Sc2ZnN (Cmcm), (110) surface, 9.3 Å film / HSE12s / WF 2.8 eV
Mg2PtSn (P4/mmm), (110) surface, 6.6 Å film / DFT (r2SCAN) (remark: doubtful) / density of electronic states g(E) within roughly 0.2 eV on either side of the Fermi level 0.455 states/eV per atom
SrIn4Ga3 (P4/mmm), Li on the Ga site (5-fold site), 1 in 12 / DFT (r2SCAN) / density of electronic states g(E) within roughly 0.4 eV on either side of the Fermi level 0.302 states/eV per atom
Pt6PdAl (P4/mmm) / TPSS / density of electronic states g(E) within roughly 0.4 eV on either side of the Fermi level 0.928 states/eV per atom
TaNbW4Mo2 (P-4m2), neutral W vacancy (site 1 of 3), 32-atom cell / DFT (r2SCAN) / mean outward relaxation of the nearest neighbours around the defect -0.014 Å / largest displacement of a host atom 0.022 Å
LaZnPO (P4/nmm), (100) surface, 12.0 Å film / hybrid DFT (HSE06) / computed direct band gap 1.924 eV; vs experiment: bulk LaZnPO (P4/nmm): band gap 1.5 eV (approximate)
3R-YCuO2, Nb on the Cu site, 25% Nb / WC / total spin magnetic moment of the cell 2 μ_B
CaScAu4Al2 (R-3m) / SOGGA / density of electronic states g(E) within roughly 0.4 eV on either side of the Fermi level 0.403 states/eV per atom